Simulation summary

compound  system  theory  smallest Wiberg bond order of the Ti–O bonds to the ligand  WBI_max(Ti–O_ligand)  minimum Ti–OH Wiberg bond order  greatest Wiberg bond index from Ti to a hydroxido ligand  Wiberg bond order between Ti and coordinated water
Ti(H$_3$SiO$_4$)$_2$(OH)$_3$(H$_2$O)⁻ (aq)  octahedral, singlet, ligand bound by 2 O, protonated at O ×6; ligand, in any protonation state: silicate  ωB97M-V/SMD//B3LYP-D4 with no outer waters  0.56  0.68  0.71  0.86  0.24